We ran HSE06 on diffusion of interstitial Co in alpha-quartz germania (P3121) (path: the lowest for long-range travel along one line, charge +2) (remark: a rival form or path lies close; the supercell may bias an open shell's anisotropy; not checked against measurements) and found that its dE_m/dε for in-plane biaxial strain, (001) plane (ε > 0 in tension) is -9 meV/%, its lower limit over orientations of the slope of hopping barrier versus tensile strain, uniaxial loading along [100] is -21 meV/% and its (∂E_m/∂ε)_max over orientations, uniaxial stress along [100], tension positive is 29 meV/%.
When diffusion of interstitial Mn in zirconium orthosilicate (I41/amd) (path: the lowest for long-range travel along one line, charge 0) is calculated with HSE06 (remark: the supercell may bias an open shell's anisotropy; an unconfirmed saddle; not checked against measurements), the dE_m/dε for in-plane biaxial strain, (001) plane (ε > 0 in tension) is 35 meV/%, the lower limit over orientations of the slope of hopping barrier versus tensile strain, uniaxial loading along [100] is 6 meV/% and the (∂E_m/∂ε)_max over orientations, uniaxial stress along [100], tension positive is 28 meV/%.